First-principles data

CuPt-ordered GaAlAs2 (R3m, No. 160) by hybrid DFT (HSE06) -> computed Eg 1.78 eV